Calculated properties

Formula; Case; Theory; Remark; r(O–H) (newly formed bond, product) [Å]
α-cristobalite SiO2(101) with 4.9 × 10¹⁴ NH2 cm⁻²; "etch step (*O)Si(OH)3 + H2O(g) → *OH + Si(OH)4(g) (H2O breaking the last Si-O back bond; once the site has reacted with 2 H2O), 1.63 nm² cell"; r²SCAN+rVV10; the surface is metastable, as it has a lower form; 0.98